First-principles data

intermetallic Pt2In3 (P-3m1, No. 164), substitutional Rh on the Pt site, 1 out of 12 | mBEEF | mean density of states in a window of roughly ±0.4 eV centred on EF: 0.244 states/eV per atom
Sc8Ge3BiTe4 (R-3m, No. 166), substitutional Si on the Ge site, 1 out of 6 | r2SCAN+SOC | mean density of states in a window of roughly ±0.4 eV centred on EF: 0.259 states/eV per atom
intermetallic TaPd6Al (P4/mmm, No. 123), substitutional In on the Pd site (next to 4 Al and 8 Pd), 1 out of 24 | rMS-RPBEl | mean density of states in a window of roughly ±0.4 eV centred on EF: 0.446 states/eV per atom
nickel aluminum germanide (NiAlGe) (F-43m, No. 216) | MS-B86bl | mean density of states in a window of roughly ±0.4 eV centred on EF: 0.327 states/eV per atom